Computed values

## thortveitite-type manganous pyrophosphate [No. 12]
PBEsol+DMFT results
largest lasting magnetic moment of any d shell in the paramagnetic regime: 4.873 Bohr magnetons
highest instantaneous on-site magnetic moment of the d electrons: 4.886 Bohr magnetons

## CoTa6C3S6 [No. 12]
PBEsol+DMFT results
largest lasting magnetic moment of any d shell in the paramagnetic regime: 1.165 Bohr magnetons
highest instantaneous on-site magnetic moment of the d electrons: 1.641 Bohr magnetons

## Sr3MnBi2O9 (strontium manganese bismuth oxide) [No. 164]
PBEsol+DMFT results
largest lasting magnetic moment of any d shell in the paramagnetic regime: 3.248 Bohr magnetons
highest instantaneous on-site magnetic moment of the d electrons: 3.438 Bohr magnetons

## hexagonal Mn3Ge
PBEsol+DMFT results
largest lasting magnetic moment of any d shell in the paramagnetic regime: 3.104 Bohr magnetons
highest instantaneous on-site magnetic moment of the d electrons: 3.380 Bohr magnetons

## Mn-Co compound MnCo3 [No. 194], under biaxial strain of -2% in the (0001) plane
PBEsol+DMFT results
largest lasting magnetic moment of any d shell in the paramagnetic regime: 1.026 Bohr magnetons
highest instantaneous on-site magnetic moment of the d electrons: 2.273 Bohr magnetons
quasiparticle mass enhancement 1/Z: 1.808

## Zr6CrSb2 (zirconium chromium antimonide) [No. 189], [1-100] axis strained uniaxially by -1.5%
PBEsol+DMFT results
largest lasting magnetic moment of any d shell in the paramagnetic regime: 0.474 Bohr magnetons
highest instantaneous on-site magnetic moment of the d electrons: 2.091 Bohr magnetons
quasiparticle mass enhancement 1/Z: 1.088

## Y3Co2Sn3 [C2/m]
PBEsol+DMFT results
largest lasting magnetic moment of any d shell in the paramagnetic regime: 0.156 Bohr magnetons
highest instantaneous on-site magnetic moment of the d electrons: 1.389 Bohr magnetons
quasiparticle mass enhancement 1/Z: 1.183

## Cr-Co-Ni compound Cr2Co5Ni [No. 139]
PBEsol+DMFT results
largest lasting magnetic moment of any d shell in the paramagnetic regime: 1.505 Bohr magnetons
highest instantaneous on-site magnetic moment of the d electrons: 2.583 Bohr magnetons
quasiparticle mass enhancement 1/Z: 2.285